Relaxed structures from a DFT study of the reaction Si-O + NH3 → Si-NH2 + H-O of one molecule with one Si-O bond in amorphous SiOₓ with x = 1.5 (modelled as Si44O66)

They can include metastable forms, forms that only their symmetry keeps from distorting, and reference structures, such as a clean host or a free molecule. Many lattices were held, and may come from another functional. Learned potentials proposed many of the starting structures, and made any amorphous part.

A cell of the film with the gas or its products, at a minimum along the reaction's path (3 H, 1 N, 66 O and 44 Si atoms), relaxed in r2SCAN+rVV10:
114
Lattice="12.0841 -0.2065 0.1246 -0.2069 12.0452 -0.0414 0.1246 -0.0413 11.9298" pbc="T T T"
Si 6.745 8.269 0.141
O 4.511 4.863 0.285
Si 9.541 11.217 0.539
Si 4.144 3.338 0.675
Si 3.266 8.522 0.719
O 10.409 3.874 0.997
Si 8.879 8.282 1.012
Si 0.798 7.097 1.138
O 1.304 5.551 1.169
O 2.64 3.314 1.275
O 9.341 9.817 1.327
O 9.709 0.394 1.613
O 1.995 8.079 1.637
O 5.198 2.922 1.836
Si 5.276 8.783 1.802
Si 1.687 4.31 2.141
O 11.614 7.047 2.238
O 8.983 7.488 2.424
O 5.631 10.255 2.418
Si 10.804 3.359 2.51
O 0.358 3.459 2.518
O 5.558 7.558 2.844
Si 9.986 1.237 2.964
Si 10.328 7.096 3.246
O 3.581 11.706 3.317
Si 5.626 3.354 3.373
O 5.885 4.99 3.49
Si 5.097 11.181 3.61
O 8.605 1.499 3.767
O 6.257 0.403 3.886
O 10.964 0.374 3.918
Si 5.246 6.429 3.938
O 3.633 6.293 4.087
Si 2.598 5.003 4.159
Si 10.233 4.993 4.189
O 1.104 11.739 4.211
Si 7.085 1.764 4.266
O 10.644 8.253 4.335
Si 2.792 0.258 4.497
O 2.772 1.869 4.452
Si 3.755 3.127 4.809
Si 11.95 -0.204 5.043
O 5.033 10.27 4.961
O 11.555 5.173 5.144
O 9.014 4.626 5.243
O 5.87 6.943 5.323
O 11.157 10.488 5.624
Si 0.893 5.065 5.703
Si 10.709 8.944 5.792
O 3.174 11.867 5.919
O 0.091 1.066 6.112
Si 4.382 10.855 6.349
O 4.078 3.187 6.42
O 0.816 3.595 6.401
O 10.341 2.711 6.472
Si 7.183 2.243 6.599
Si 9.025 3.683 6.59
O 11.844 8.178 6.68
O 7.929 10.522 6.769
Si 11.817 2.255 6.949
O 1.153 6.141 6.883
Si 6.185 7.226 6.87
O 7.624 7.937 6.996
O 2.394 8.441 7.008
Si 8.748 9.119 7.076
O 5.547 11.713 7.085
Si 0.991 7.696 7.339
O 7.929 1.019 7.446
O 6.294 5.79 7.588
O 4.996 8.069 7.597
Si 7.075 11.607 7.618
Si 5.099 2.884 7.664
Si 3.73 9.103 7.654
O 9.214 4.532 7.966
O 11.929 2.071 8.545
O 4.369 1.86 8.716
Si 5.787 4.804 8.767
O 0.773 7.661 8.919
H 1.716 4.996 9.014
O 10.908 10.451 9.137
Si 9.651 9.336 9.219
O 3.431 9.559 9.183
O 7.025 11.279 9.193
Si 8.689 4.704 9.498
O 7.109 4.343 9.608
H 2.673 6.173 9.654
Si 0.388 1.675 9.829
N 1.842 5.605 9.828
O 4.784 5.646 9.754
O 8.911 6.257 9.874
O 2.007 1.967 9.956
Si 3.573 1.516 10.088
O 1.189 10.66 10.144
Si 0.215 6.648 10.156
Si 11.84 11.216 10.236
O 3.667 -0.076 10.347
Si 10.142 7.288 10.269
Si 7.864 10.388 10.255
Si 2.783 10.494 10.338
O 9.459 3.686 10.5
H 2.019 5.003 10.636
O 11.732 4.914 10.789
O 6.793 9.29 10.818
O 11.68 2.3 11.115
O 4.286 2.326 11.311
Si 10.855 3.692 11.335
Si 4.909 6.12 11.307
O 8.422 11.374 11.433
O 0.725 7.421 11.518
O 6.381 6.734 11.568
O 3.768 7.233 11.612
O 11.085 11.111 11.683
O 3.07 9.798 11.762
O 10.007 7.534 11.897

A cell of the film after the reaction (3 H, 1 N, 66 O and 44 Si atoms), relaxed in r2SCAN+rVV10:
114
Lattice="12.0841 -0.2065 0.1246 -0.2069 12.0452 -0.0414 0.1246 -0.0413 11.9298" pbc="T T T"
Si 6.794 8.255 0.106
O 4.526 4.926 0.267
Si 4.126 3.403 0.63
Si 9.643 11.171 0.577
Si 3.334 8.599 0.668
Si 8.942 8.213 0.964
Si 0.869 7.227 1.095
O 9.93 3.4 1.167
O 1.456 5.721 1.153
O 2.631 3.388 1.251
O 9.393 9.745 1.302
O 2.036 8.248 1.589
O 9.852 0.3 1.705
O 5.192 2.95 1.77
Si 5.337 8.786 1.778
Si 1.651 4.401 2.066
O 11.681 7.136 2.2
O 0.259 3.6 2.281
O 9.036 7.411 2.373
O 5.691 10.263 2.385
Si 10.72 3.272 2.615
O 5.562 7.583 2.853
Si 10.032 1.128 3.088
Si 10.399 7.123 3.216
Si 5.649 3.375 3.298
O 3.565 11.606 3.302
O 5.903 5.008 3.436
Si 5.117 11.18 3.566
O 6.176 0.475 3.796
O 8.593 1.369 3.79
Si 5.238 6.424 3.911
O 3.624 6.268 4.03
O 10.956 0.249 4.069
Si 2.577 4.984 4.125
Si 7.082 1.769 4.221
Si 10.286 5.022 4.222
O 10.638 8.337 4.274
O 1.144 11.718 4.307
O 2.822 1.844 4.388
Si 2.844 0.236 4.496
Si 3.783 3.125 4.731
O 5.154 10.311 4.944
Si 11.801 11.814 5.129
O 11.607 5.185 5.182
O 9.056 4.706 5.285
O 5.84 6.9 5.321
Si 0.944 5.083 5.755
Si 10.751 8.932 5.775
O 11.253 10.466 5.789
O 3.3 11.917 5.906
O 0.153 1.091 6.19
O 4.121 3.222 6.337
Si 4.498 10.89 6.33
O 10.369 2.717 6.415
O 0.828 3.636 6.499
Si 7.188 2.247 6.556
Si 9.04 3.676 6.567
O 11.91 8.101 6.56
Si 6.217 7.225 6.844
O 2.512 8.497 6.838
O 8.038 10.535 6.788
O 1.24 6.187 6.913
O 7.657 7.945 6.91
Si 11.819 2.284 6.996
Si 8.8 9.096 7.066
O 5.65 11.717 7.116
Si 1.118 7.779 7.227
O 7.995 1.054 7.401
Si 5.096 2.918 7.615
O 6.361 5.818 7.61
O 5.059 8.087 7.59
Si 3.811 9.14 7.592
Si 7.186 11.632 7.624
O 9.226 4.426 7.998
O 11.838 2.104 8.598
O 4.294 1.941 8.656
Si 5.786 4.819 8.748
O 0.938 8.015 8.813
H 1.282 5.091 8.891
O 3.464 9.61 9.104
Si 9.691 9.266 9.23
O 10.957 10.367 9.162
O 7.183 11.329 9.204
Si 8.689 4.597 9.521
O 7.089 4.35 9.621
O 4.738 5.631 9.711
N 1.296 5.509 9.82
Si 0.328 1.654 9.852
O 9.045 6.127 9.899
Si 3.53 1.58 10.044
O 1.943 1.96 9.963
Si 0.423 7.016 9.996
H 2.269 5.581 10.116
O 1.252 10.682 10.131
Si 11.879 11.181 10.238
O 3.705 -0.011 10.27
Si 10.217 7.2 10.264
Si 7.955 10.403 10.286
Si 2.853 10.549 10.277
O 9.386 3.538 10.525
O 6.84 9.355 10.849
H 0.277 4.919 10.886
O 11.573 2.167 11.183
Si 4.887 6.159 11.244
O 4.245 2.402 11.256
O 6.376 6.772 11.452
O 0.814 7.597 11.465
O 8.545 11.383 11.454
Si 10.62 3.435 11.576
O 11.505 4.776 11.552
O 3.772 7.29 11.567
O 3.205 9.878 11.697
O 11.179 11.044 11.711
O 10.114 7.481 11.872

A cell of the film with the gas or its products, at a minimum along the reaction's path (3 H, 1 N, 66 O and 44 Si atoms), relaxed in r2SCAN+rVV10:
114
Lattice="12.0841 -0.2065 0.1246 -0.2069 12.0452 -0.0414 0.1246 -0.0413 11.9298" pbc="T T T"
Si 6.781 8.325 0.092
Si 9.521 11.347 0.422
O 4.761 4.891 0.542
Si 4.254 3.36 0.699
Si 3.363 8.539 0.689
O 10.708 4.032 0.806
Si 8.897 8.406 0.989
Si 0.853 7.179 1.081
O 2.704 3.377 1.158
O 1.36 5.647 1.167
O 9.394 9.94 1.214
O 9.637 0.525 1.488
O 2.026 8.197 1.55
Si 5.35 8.824 1.788
O 5.208 2.79 1.876
Si 1.803 4.374 2.071
O 11.637 7.165 2.125
Si 10.947 3.432 2.334
O 5.727 10.314 2.327
O 9.048 7.66 2.418
O 0.482 3.515 2.472
Si 10.071 1.317 2.828
O 5.717 7.611 2.826
Si 10.391 7.156 3.183
O 3.745 11.885 3.192
O 5.986 4.978 3.347
Si 5.719 3.338 3.352
Si 5.211 11.25 3.53
O 11.028 0.354 3.718
O 8.762 1.658 3.716
O 6.479 0.383 3.828
Si 5.409 6.42 3.866
Si 10.297 5.013 4.024
O 3.79 6.341 4.032
O 1.21 11.84 3.964
Si 2.757 5.046 4.071
Si 7.22 1.792 4.212
Si 2.887 0.347 4.358
O 2.847 1.962 4.39
O 10.787 8.195 4.355
Si 12.061 -0.18 4.834
Si 3.866 3.171 4.804
O 5.033 10.298 4.827
O 11.643 5.184 4.943
O 9.101 4.602 5.088
O 6.104 6.774 5.27
Si 0.979 5.089 5.514
O 11.36 10.486 5.456
Si 10.813 8.995 5.754
O 3.183 11.894 5.777
O 0.158 1.102 5.898
O 0.902 3.622 6.206
Si 4.348 10.824 6.239
O 10.433 2.739 6.403
O 4.159 3.205 6.422
Si 7.288 2.252 6.538
Si 9.126 3.713 6.472
O 1.224 6.203 6.647
O 7.899 10.49 6.665
Si 11.933 2.274 6.783
Si 6.338 7.296 6.776
O 11.8 8.208 6.807
O 7.854 7.858 6.899
O 5.541 11.741 6.921
O 2.342 8.561 6.958
Si 8.827 9.17 6.974
O 5.267 8.409 7.22
Si 1.036 7.677 7.26
O 7.976 0.983 7.365
Si 7.037 11.596 7.491
Si 5.225 2.896 7.627
Si 3.761 9.104 7.64
O 6.196 6 7.74
O 9.317 4.666 7.787
O 12.105 2.05 8.366
H 3.801 6.733 8.567
O 4.569 1.842 8.706
Si 5.889 4.801 8.787
O 0.94 7.36 8.863
N 3.706 7.678 8.937
O 3.483 10.107 8.951
Si 9.71 9.499 9.121
O 11.032 10.527 9.086
O 6.97 11.265 9.073
Si 8.831 4.845 9.327
O 7.295 4.366 9.501
H 2.867 7.685 9.519
H 4.504 7.825 9.553
Si 0.573 1.752 9.675
O 8.919 6.425 9.67
O 2.174 2.06 9.819
O 4.882 5.4 9.936
Si 3.723 1.629 10.079
Si 0.077 6.82 10.131
Si 7.861 10.456 10.15
Si 10.061 7.471 10.202
Si 11.936 11.333 10.194
O 9.744 3.967 10.334
O 1.258 10.748 10.263
Si 2.882 10.673 10.322
O 0.055 5.202 10.397
O 3.728 0.098 10.59
O 6.859 9.292 10.721
O 11.857 2.417 10.924
Si 11.146 3.849 11.141
O 4.449 2.511 11.237
O 8.38 11.454 11.333
Si 5.032 6.044 11.423
O 0.77 7.486 11.443
O 6.48 6.77 11.517
O 3.267 9.713 11.57
O 11.068 11.306 11.579
O 3.876 7.153 11.711
O 9.961 7.599 11.838

A cell of the film with the gas or its products, at a minimum along the reaction's path (3 H, 1 N, 66 O and 44 Si atoms), relaxed in r2SCAN+rVV10:
114
Lattice="12.0841 -0.2065 0.1246 -0.2069 12.0452 -0.0414 0.1246 -0.0413 11.9298" pbc="T T T"
Si 6.799 8.501 0.123
O 4.689 5.026 0.201
Si 9.68 11.408 0.438
Si 4.244 3.517 0.556
Si 3.345 8.68 0.686
O 10.664 4.074 0.832
Si 8.916 8.49 1.023
O 2.707 3.54 1.067
Si 0.839 7.303 1.122
O 1.279 5.751 1.178
O 9.503 9.997 1.204
O 9.86 0.568 1.523
O 2.059 8.257 1.591
O 5.227 3.062 1.766
Si 5.336 8.959 1.78
Si 1.787 4.47 2.028
O 11.647 7.341 2.188
Si 10.95 3.508 2.361
O 0.494 3.571 2.44
O 5.733 10.419 2.389
O 9.05 7.797 2.483
O 5.666 7.712 2.782
Si 10.103 1.397 2.884
Si 10.395 7.277 3.234
Si 5.712 3.488 3.286
O 3.696 11.881 3.272
O 5.975 5.127 3.402
O 8.707 1.691 3.644
Si 5.201 11.341 3.584
O 6.388 0.537 3.872
O 11.019 0.485 3.864
Si 5.348 6.567 3.86
Si 2.73 5.123 4.03
Si 10.301 5.116 4.019
O 3.732 6.439 3.997
O 1.192 11.894 4.102
Si 7.194 1.933 4.188
Si 2.877 0.403 4.44
O 2.864 2.014 4.414
O 10.787 8.256 4.462
Si 3.869 3.262 4.745
O 11.64 5.271 4.947
O 5.099 10.403 4.915
Si 12.041 -0.095 4.959
O 9.103 4.722 5.085
O 5.968 7.069 5.251
Si 0.979 5.178 5.499
O 11.322 10.57 5.558
O 3.424 -0.074 5.907
Si 10.827 9.06 5.859
O 0.167 1.175 6.029
O 0.892 3.719 6.221
O 4.173 3.346 6.35
Si 4.435 10.971 6.303
O 10.421 2.836 6.384
Si 7.246 2.43 6.52
Si 9.114 3.827 6.466
O 1.24 6.302 6.616
O 8.007 10.684 6.739
Si 11.909 2.389 6.822
Si 6.28 7.349 6.799
O 7.708 8.091 6.923
O 11.883 8.327 6.89
Si 8.812 9.28 7.045
O 5.602 11.828 7.035
O 2.446 8.552 7.096
Si 1.083 7.725 7.339
O 7.982 1.183 7.351
O 6.423 5.912 7.505
O 5.085 8.184 7.523
Si 5.163 3.074 7.623
Si 3.824 9.216 7.638
Si 7.131 11.781 7.557
O 9.341 4.739 7.803
H 2.067 4.113 8.111
O 12.091 2.234 8.415
H 2.891 5.486 8.419
O 4.547 1.934 8.626
N 2.813 4.506 8.684
Si 5.919 4.952 8.719
O 0.982 7.36 8.913
O 11.018 10.582 9.058
O 7.1 11.493 9.143
Si 9.703 9.554 9.185
O 3.594 9.69 9.173
Si 8.826 4.917 9.335
O 7.28 4.467 9.51
H 2.468 4.508 9.643
Si 0.541 1.812 9.689
O 5.002 5.88 9.696
O 8.932 6.5 9.666
O 2.151 2.013 9.849
Si 3.73 1.644 9.995
O 1.32 10.804 10.03
Si 11.973 11.373 10.124
Si 0.098 6.89 10.185
Si 7.937 10.623 10.216
O 3.827 0.057 10.313
O 9.745 4.039 10.342
Si 10.068 7.518 10.254
Si 2.916 10.646 10.292
O 0.059 5.274 10.481
O 6.886 9.523 10.799
O 11.858 2.478 10.962
O 4.418 2.49 11.206
Si 11.131 3.91 11.173
Si 5.032 6.312 11.248
O 8.536 11.606 11.372
O 6.492 6.958 11.546
O 0.732 7.618 11.492
O 3.866 7.389 11.601
O 11.216 11.299 11.572
O 3.138 9.954 11.729
O 9.922 7.586 11.892

A cell of the film after the reaction (3 H, 1 N, 66 O and 44 Si atoms), relaxed in r2SCAN+rVV10:
114
Lattice="12.0841 -0.2065 0.1246 -0.2069 12.0452 -0.0414 0.1246 -0.0413 11.9298" pbc="T T T"
Si 6.747 8.316 0.05
O 4.708 4.888 0.303
Si 9.253 11.413 0.501
Si 4.167 3.393 0.579
Si 3.312 8.543 0.583
O 10.646 3.951 0.857
Si 8.866 8.376 0.971
O 2.642 3.482 1.107
Si 0.786 7.25 1.141
O 9.437 9.901 1.055
O 1.219 5.698 1.245
O 2.039 8.201 1.541
O 9.311 0.425 1.728
O 5.121 2.756 1.726
Si 5.294 8.779 1.723
Si 1.752 4.42 2.09
O 11.605 7.318 2.209
Si 10.919 3.382 2.386
O 5.693 10.2 2.41
O 0.464 3.507 2.509
O 9.002 7.739 2.457
O 5.614 7.486 2.671
Si 9.984 1.266 2.939
O 5.969 4.851 3.146
Si 5.652 3.228 3.215
Si 10.332 7.2 3.231
O 3.752 11.833 3.226
Si 5.186 11.149 3.6
O 10.973 0.274 3.766
Si 5.505 6.296 3.75
O 6.494 0.249 3.918
O 8.739 1.682 3.888
O 1.193 11.799 3.933
Si 10.279 5.022 4.032
Si 2.779 5.039 4.097
Si 7.142 1.733 4.212
O 3.93 6.231 4.176
Si 2.864 0.297 4.358
O 2.811 1.906 4.374
O 10.687 8.174 4.469
Si 3.838 3.119 4.741
Si 11.857 11.82 4.804
O 11.657 5.208 4.907
O 4.926 10.211 4.904
O 6.509 6.606 4.97
O 9.092 4.637 5.115
Si 0.971 5.08 5.513
O 11.459 10.434 5.512
O 3.132 11.846 5.797
O 0.172 1.072 5.892
Si 10.84 8.985 5.853
O 0.876 3.592 6.155
O 10.406 2.697 6.277
O 4.179 3.143 6.346
Si 4.302 10.804 6.299
Si 9.105 3.672 6.445
Si 7.248 2.228 6.522
Si 6.659 7.098 6.5
Si 11.892 2.259 6.726
O 1.177 6.135 6.707
O 7.858 10.366 6.74
O 8.157 7.678 6.774
O 5.598 8.256 6.795
O 11.793 8.148 6.895
O 5.513 11.664 6.962
O 2.309 8.477 7.055
Si 8.885 9.119 7.057
O 7.964 0.909 7.256
Si 1.003 7.584 7.357
O 6.4 5.819 7.47
Si 7.031 11.541 7.488
Si 5.2 2.872 7.597
H 5.165 8.198 7.725
O 9.337 4.535 7.813
Si 3.247 9.494 7.897
O 11.968 2.081 8.322
O 4.525 1.798 8.644
Si 5.894 4.828 8.654
N 4.296 8.548 8.903
O 2.326 10.373 8.919
O 0.966 7.302 8.952
O 6.937 11.309 9.088
Si 8.797 4.795 9.321
Si 9.645 9.503 9.273
O 11.022 10.457 9.305
H 3.822 7.791 9.392
O 7.244 4.357 9.47
Si 0.483 1.792 9.613
O 8.908 6.388 9.602
H 4.907 9.034 9.56
O 2.095 2.035 9.661
O 4.899 5.61 9.698
Si 3.627 1.606 9.985
Si 0.045 6.851 10.202
Si 9.998 7.422 10.245
Si 7.754 10.489 10.213
O 9.683 3.96 10.391
Si 11.726 11.488 10.369
O 3.615 0.079 10.529
Si 2.471 10.799 10.484
O 12.067 5.043 10.639
O 6.763 9.261 10.655
O 11.867 2.482 10.899
O 0.953 11.048 10.973
O 4.304 2.509 11.141
Si 11.091 3.86 11.191
Si 5 6.096 11.246
O 6.46 6.766 11.477
O 0.672 7.569 11.514
O 3.145 9.71 11.463
O 8.037 11.441 11.507
O 3.83 7.189 11.569
O 10.664 11.765 11.558
O 9.861 7.403 11.891

A cell of the film with the gas or its products, at a minimum along the reaction's path (3 H, 1 N, 66 O and 44 Si atoms), relaxed in r2SCAN+rVV10:
114
Lattice="12.1691 0.0529 -0.1121 0.053 12.0625 -0.1557 -0.1116 -0.1557 11.8774" pbc="T T T"
Si 7.691 4.664 -0.084
Si 6.422 1.795 -0.038
O 2.27 6.122 0.074
O 0.761 0.73 0.218
O 2.864 11.199 0.308
Si 1.87 7.58 0.672
O 0.261 7.766 0.73
O 3.164 1.697 0.824
O 5.511 7.29 0.791
O 8.513 10.97 0.77
Si 11.3 6.69 0.993
Si 2.129 0.482 1.086
O 6.843 1.044 1.348
O 7.691 4.978 1.498
O 12.132 5.417 1.611
Si 7.863 11.973 1.846
O 10.239 7.248 2.074
O 2.45 7.738 2.181
H 5.082 4.304 2.369
Si 5.502 7.108 2.418
O 1.846 0.388 2.686
O 9.023 0.667 2.746
H 5.202 2.731 2.817
O 6.943 11.027 2.772
O 2.43 5.213 2.919
Si 7.372 5.724 2.931
O 5.736 8.62 3.046
O 8.365 8.782 3.001
N 4.904 3.655 3.138
Si 0.781 5.174 3.109
Si 3.282 6.642 3.064
H 3.887 3.614 3.251
Si 9.113 7.34 3.258
O 10.947 2.416 3.434
Si 7.011 9.552 3.437
Si 9.872 1.293 3.955
O 0.481 6.517 3.974
Si 12.126 3.356 4.089
O 7.09 4.581 4.059
Si 1.694 0.829 4.268
O 1.324 2.425 4.336
O 3.349 7.018 4.642
O 10.711 0.092 4.673
O 8.806 1.962 4.955
Si 5.887 3.872 5.009
O 7.064 9.804 5.024
O 3.09 0.653 5.068
O 4.963 2.478 5.193
O 0.798 8.794 5.298
Si 10.102 7.236 5.394
Si 0.252 7.255 5.394
O 5.557 11.967 5.439
O 11.58 3.858 5.535
Si 0.011 11.987 5.452
O 4.98 5.12 5.583
Si 4.452 1.107 5.832
O 9.699 5.72 5.895
Si 4.186 6.483 5.953
O 6.963 3.39 6.208
Si 6.361 10.741 6.158
Si 8.284 2.504 6.394
O 5.223 7.668 6.376
O 9.477 8.386 6.382
Si 0.588 9.966 6.412
O 1.087 6.472 6.547
Si 10.508 4.497 6.579
O 11.931 0.935 6.832
O 9.46 3.385 7.069
O 1.988 10.23 7.204
Si 5.173 9.068 7.284
O 8.093 1.22 7.367
O 11.657 9.508 7.401
O 9.377 10.835 7.413
O 4.245 1.227 7.452
Si 2.423 6.484 7.498
Si 10.045 9.353 7.573
Si 7.97 11.701 7.559
O 11.326 5.056 7.847
O 3.043 3.433 8.213
Si 3.021 9.412 8.173
Si 0.262 1.194 8.447
O 2.43 7.892 8.36
O 1.865 1.055 8.477
Si 3.253 1.863 8.556
O 11.976 2.72 8.767
Si 2.299 4.712 8.981
Si 0.015 4.251 9.118
O 7.767 8.032 9.196
Si 6.28 8.69 9.274
O 11.814 0.254 9.444
Si 9.347 8.28 9.519
O 3.059 10.143 9.637
O 10.029 6.845 9.803
Si 7.428 11.433 9.816
O 6.398 10.147 10.008
O 3.768 1.732 10.086
O 5.348 7.673 10.124
O 11.533 4.752 10.413
O 6.609 0.666 10.584
O 0.669 10.287 10.79
Si 12.03 11.744 10.79
Si 10.321 5.703 10.925
O 9.495 9.171 10.883
Si 3.305 5.219 11.046
O 6.507 5.427 11.003
Si 2.251 10.003 11.037
O 9.022 4.767 11.143
Si 5.266 6.467 11.194
Si 9.156 10.734 11.222
O 10.552 11.542 11.376
Si 4.06 2.216 11.615
O 7.226 2.951 11.618
O 2.44 8.507 11.581
O 3.79 3.817 11.775

A cell of the film with the gas or its products, at a minimum along the reaction's path (3 H, 1 N, 66 O and 44 Si atoms), relaxed in r2SCAN+rVV10:
114
Lattice="12.1691 0.0529 -0.1121 0.053 12.0625 -0.1557 -0.1116 -0.1557 11.8774" pbc="T T T"
Si 7.637 4.595 -0.023
O 2.232 6.099 0.1
O 0.644 0.664 0.26
O 2.774 11.155 0.353
O 3.034 1.67 0.697
Si 1.832 7.549 0.715
O 5.514 7.347 0.78
O 0.222 7.743 0.796
O 8.714 10.933 0.875
Si 11.254 6.659 1.015
Si 2.049 0.466 1.074
O 6.848 0.872 1.192
O 7.625 4.857 1.578
O 12.091 5.381 1.614
Si 7.863 11.914 1.831
O 10.159 7.163 2.099
N 5.02 2.841 2.158
O 2.438 7.679 2.22
H 4.237 3.45 2.404
Si 5.459 7.079 2.395
H 4.834 1.944 2.605
H 5.855 3.206 2.611
O 1.833 0.413 2.689
O 6.914 10.934 2.696
O 8.874 0.717 2.844
O 2.4 5.131 2.886
Si 7.261 5.657 2.959
Si 3.274 6.534 3.049
Si 0.756 5.139 3.1
O 5.672 8.564 3.096
O 8.292 8.682 3.078
Si 9.052 7.244 3.302
O 10.828 2.479 3.471
Si 6.951 9.506 3.452
Si 9.813 1.307 4.001
O 0.491 6.495 3.966
Si 12.06 3.367 4.101
O 6.808 4.506 4.071
Si 1.713 0.857 4.267
O 1.23 2.411 4.352
O 10.731 0.107 4.615
O 3.406 6.823 4.642
O 3.176 0.827 4.979
O 6.984 9.866 5.021
O 8.809 1.932 5.103
O 5.042 2.689 5.114
O 0.755 8.789 5.279
Si 6.016 3.97 5.401
Si 0.234 7.239 5.378
Si 10.077 7.174 5.413
Si -0.046 -0.074 5.595
O 5.592 0.09 5.554
O 11.583 3.891 5.562
Si 4.519 1.285 5.761
O 5.134 5.212 5.952
O 9.656 5.677 5.97
Si 4.192 6.544 6.046
Si 6.339 10.859 6.139
O 5.137 7.834 6.343
O 9.456 8.347 6.373
Si 0.539 9.959 6.399
O 7.092 3.413 6.473
O 1.086 6.496 6.54
Si 8.395 2.45 6.578
Si 10.544 4.5 6.645
O 11.871 0.948 6.802
O 9.578 3.342 7.2
O 1.932 10.27 7.19
Si 5.109 9.202 7.297
O 4.34 1.436 7.374
O 11.636 9.462 7.396
O 9.364 10.777 7.426
O 8.17 1.185 7.546
Si 2.388 6.549 7.532
Si 10.029 9.293 7.58
Si 7.972 11.646 7.618
O 11.372 5.101 7.881
O 1.924 1.154 8.202
O 3.07 3.556 8.194
Si 2.954 9.48 8.194
Si 0.326 1.227 8.37
O 2.364 7.962 8.375
Si 3.282 1.974 8.481
O 12.031 2.732 8.757
Si 2.292 4.785 9.004
Si 0.029 4.263 9.158
O 7.717 8.087 9.154
Si 6.213 8.701 9.276
O 12.021 0.24 9.387
Si 9.299 8.24 9.522
O 2.97 10.176 9.671
O 9.899 6.773 9.828
Si 7.352 11.369 9.86
O 3.688 1.753 10.021
O 5.318 7.607 10.071
O 6.29 10.114 10.096
O 11.476 4.715 10.432
O 6.571 0.679 10.462
Si 12.007 11.721 10.732
O 0.587 10.226 10.821
O 9.466 9.139 10.877
Si 10.261 5.657 10.96
Si 3.284 5.224 11.066
O 6.501 5.421 11.074
Si 2.174 9.971 11.072
O 10.465 11.585 11.124
O 8.99 4.703 11.249
Si 5.251 6.458 11.211
Si 9.117 10.7 11.225
Si 4.025 2.191 11.586
O 7.158 2.902 11.62
O 2.39 8.475 11.609
O 3.739 3.793 11.699
Si 6.232 1.582 11.779

A cell of the film with the gas or its products, at a minimum along the reaction's path (3 H, 1 N, 66 O and 44 Si atoms), relaxed in r2SCAN+rVV10:
114
Lattice="12.1691 0.0529 -0.1121 0.053 12.0625 -0.1557 -0.1116 -0.1557 11.8774" pbc="T T T"
Si 6.446 1.893 -0.007
O 2.304 6.133 -0.013
O 0.728 0.779 0.221
O 2.837 11.257 0.298
Si 1.913 7.577 0.611
O 0.308 7.756 0.602
O 5.47 7.145 0.709
O 8.35 10.929 0.71
O 3.146 1.731 0.935
Si 11.301 6.756 0.924
Si 2.086 0.517 1.107
O 8 5.475 1.106
O 6.888 1.129 1.362
O 12.078 5.473 1.601
Si 7.821 11.972 1.814
O 10.365 7.533 1.99
O 2.493 7.685 2.127
Si 5.567 7.029 2.339
Si 7.66 5.939 2.641
O 1.744 0.365 2.694
O 9.063 0.549 2.688
O 6.833 11.102 2.748
O 2.427 5.177 2.862
O 5.828 8.571 2.911
H 4.805 3.75 3.047
Si 3.32 6.579 3.009
O 8.452 9.045 3.041
Si 0.777 5.163 3.063
Si 9.215 7.594 3.152
H 5.716 2.401 3.302
O 10.958 2.328 3.39
Si 6.977 9.617 3.39
N 5.573 3.367 3.6
H 7.148 4.044 3.561
O 7.899 4.69 3.652
Si 9.844 1.245 3.903
Si 12.097 3.328 4.04
O 0.508 6.478 3.983
Si 1.562 0.782 4.275
O 1.286 2.394 4.385
O 3.374 6.978 4.588
O 10.599 0.082 4.763
O 8.716 1.954 4.81
O 6.889 9.865 4.976
O 2.911 0.428 5.116
Si 5.401 3.573 5.312
Si 10.11 7.317 5.319
O 0.818 8.79 5.288
O 11.479 3.865 5.446
Si 0.255 7.255 5.375
Si 12.088 12.023 5.388
O 4.948 5.097 5.619
O 5.401 0.023 5.707
O 4.301 2.51 5.819
O 9.671 5.817 5.814
Si 4.15 6.492 5.943
Si 4.113 0.931 6.07
O 6.785 3.206 6.055
Si 6.27 10.786 6.163
Si 8.208 2.472 6.252
O 9.451 8.453 6.303
O 5.192 7.663 6.385
Si 0.565 9.948 6.41
Si 10.41 4.543 6.468
O 1.05 6.47 6.557
O 11.9 0.88 6.917
O 9.278 3.484 6.892
O 1.95 10.195 7.225
O 8.098 1.228 7.272
Si 5.126 9.079 7.281
O 11.623 9.493 7.39
O 9.351 10.87 7.36
Si 2.398 6.438 7.489
Si 10.005 9.383 7.526
Si 7.947 11.726 7.522
O 3.868 0.783 7.672
O 11.227 5.021 7.772
Si 2.986 9.374 8.188
O 2.978 3.221 8.294
O 2.428 7.833 8.385
Si 0.036 1.162 8.58
Si 3.065 1.668 8.766
O 11.725 2.711 8.788
O 1.607 1.012 8.883
Si 12.101 4.279 8.923
Si 2.244 4.585 8.92
O 7.728 8.076 9.19
Si 6.256 8.77 9.271
Si 9.314 8.332 9.472
O 11.493 0.252 9.555
O 3.031 10.149 9.627
O 10.052 6.925 9.729
Si 7.45 11.527 9.804
O 6.403 10.244 9.972
O 5.309 7.77 10.127
O 3.732 1.583 10.228
O 11.614 4.881 10.341
O 6.692 0.791 10.598
O 6.5 5.453 10.737
O 9.049 4.73 10.778
Si 10.322 5.745 10.817
O 9.473 9.204 10.844
O 0.649 10.344 10.781
Si 3.289 5.181 10.949
Si 11.946 11.753 10.872
Si 2.231 10.049 11.034
Si 5.247 6.451 11.061
Si 9.131 10.749 11.239
Si 7.639 4.636 11.552
O 2.465 8.562 11.58
O 10.535 11.483 11.595
Si 4.049 2.206 11.7
O 7.198 3.098 11.725
O 3.77 3.808 11.726
